DFT results

Task: estimate the r2SCAN+rVV10+SOC result for As on Sn's site in free-standing monolayer 1T-SnSe2 (remark: such values missed their lab check).
Answer: transition level above valence band (+1/0) -0.06 eV, transition level below conduction band (+1/0) 1.13 eV, transition level relative to the vacuum level (+1/0) -6.35 eV, transition level above valence band (0/-1) 0.63 eV, transition level below conduction band (0/-1) 0.45 eV and transition level relative to the vacuum level (0/-1) -5.66 eV

Q: What does DD-RSH-CAM give for interstitial W (W_i) in baddeleyite (O2Zr) (remark: a lower state may be missing; spin-orbit coupling matters here, and is left out; less sure for a partly filled d or f shell; this method missed its lab check)?
A: The transition level above valence band (0/-2) is 5.64 eV and the transition level below conduction band (0/-2) is 0.69 eV.

Q: What does HSE06 on r2SCAN geometries give for a single Co impurity atom in densified SiO2 glass (most stable site in each amorphous cell, cell-averaged) (remark: not checked against measurements; the glass is a bond-switching model)?
A: The transition level above valence band (+2/+1) is 3.20 eV, the transition level above valence band (+1/0) is 4.75 eV and the transition level above valence band (0/-1) is 5.94 eV.

Task: estimate the DD-r2SCAN result for Zr substituting for Sc (Zr_Sc) in cubic O3Sc2 (6-fold O-coordinated Sc site, mean distance 2.12 Å, total magnetic moment 0 μB for q = +1 and 1 μB for q = 0) (remark: one charge is never the lowest (negative U)).
Answer: transition level above valence band (+1/0) 5.80 eV and transition level below conduction band (+1/0) 0.91 eV